DFT results

cubic InP (F4̄3m), Si-for-In substitution complexed with interstitial H (Si_In–Hᵢ), charge +1, spin 1/2, about C3v symmetry, nucleus: In with 4 P at 2.54 to 2.55 Å, 2.55 Å from the atom with the most spin, mean of 3 alike | r²SCAN on HSE06 geometries (remark: this charge is never the stable one; the isotropic part lacks core polarization; in a test radical the isotropic part was over 25% off the all-electron value) | A_iso(¹¹⁵In) -43.4 MHz | anisotropic ¹¹⁵In hyperfine interaction constant b (A∥ = a + 2b) -2.12 MHz
bixbyite In2O3 (Ia-3), Ag on In's site, charge -1, spin 1/2, on the In site with 6 O at a mean 2.19 Å, about C2 symmetry, nucleus: In with 6 O at 2.13 to 2.25 Å, 3.43 Å from the atom with the most spin, mean of 2 alike | PBEsol on HSE06 geometries (remark: the isotropic part lacks core polarization) | A_iso(¹¹⁵In) -19.3 MHz | anisotropic ¹¹⁵In hyperfine interaction constant b (A∥ = a + 2b) 0.30 MHz